DFT results

formula & symmetry & method & result \\
\hline
La5Ir3Ga2 & #199 & DFT-r2SCAN & cell volume per atom 25 Å³ per atom \\
Hf4Zn2In5 & #10 & DFT-r2SCAN & 5d-projected electron count per Hf site in the occupied bands 3.3; centroid of the occupied Hf 5d PDOS (EF = 0) -1.98 eV; 3d-projected electron count per Zn site in the occupied bands 9.9; centroid of the occupied Zn 3d PDOS (EF = 0) -7.52 eV; 5s-projected electron count per In site in the occupied bands 1.0; centroid of the occupied In 5s PDOS (EF = 0) -6.21 eV \\
Sc2Ti2Ge2C & #139 & DFT-r2SCAN & ⟨q_Bader⟩(Sc) 1.57 e; ⟨q_Bader⟩(Ti) 1.40 e; ⟨q_Bader⟩(Ge) -1.92 e; ⟨q_Bader⟩(C) -2.11 e \\
FeUO4 & #29 & r²SCAN+U & Vzz at the Fe nucleus 15.6 ×10²¹ V/m²; electric field gradient asymmetry η at the iron nucleus 0.22 \\
BaSrGa4 & #191 & DFT-r2SCAN & interband ε2 at 3 eV 15; interband ε2 at 5 eV 7.3 \\
C16H14S4 & #14 & r²SCAN with spin–orbit coupling & SOC-induced valence-band spin splitting 0.00 meV; valence-band spin-splitting coefficient α 0.00 eV Å; conduction-band spin splitting Δc 0.00 meV; conduction band spin splitting parameter αc 0.00 eV Å \\
CuAg5Au2 & #55 & DFT-r2SCAN & worst-axis ρ0λ 10.5 ×10⁻¹⁶ Ω m² \\
Zn2Ge3O8 & C2/m & DFT-r2SCAN & linear pressure coefficient of Eg 43.8 meV/GPa; calculated dE_g/d ln V -7.36 eV; calculated volume deformation potential of the minimum direct band gap -7.31 eV; bulk modulus of elasticity 168 GPa \\